Simulation summary

| Crystal | Space group | Method | Magnetic moment [μB per atom] |
|---|---|---|---|
| CoH10As4O16 | P-1 | r2SCAN+U+rVV10 | 0.0 |
| Ti2At3Cl3 | P-62m | r2SCAN+rVV10 | 0.0 |
| Y2CuSi2 | C2/m | DFT-r2SCAN | 0.2 |
| BaPuO2N | P4/mmm | DFT-r2SCAN | 0.0 |
| MnIrPdAl | I-4m2 | DFT-r2SCAN | 0.0 |
| CoRhAl2 | P4/mmm | DFT-r2SCAN | 0.0 |
| V3Zn2 | I4/mmm | DFT-r2SCAN | 0.0 |
| Rb2LiNpCl6 | Fm-3m | r2SCAN+rVV10 | 0.4 |
| Ba2YMn2F11 | P32 | r2SCAN+U | 0.0 |
| SrCuRuO5 | C2/c | DFT-r2SCAN | 0.1 |
| KMn2O(HPO4)(PO4) | P2_1/m | r2SCAN+U | 0.5 |
| Ag4OF2 | C2/m | DFT-r2SCAN | 0.0 |
| MoPd5Au2 | I4/mmm | DFT-r2SCAN | 0.0 |
| Ba2BiPuO6 | C2/m | r2SCAN+U | 0.0 |
| FrNiGaF6 | Imma | r2SCAN+U | 0.0 |
| Ti3RuCu2 | P4/mmm | DFT-r2SCAN | 0.2 |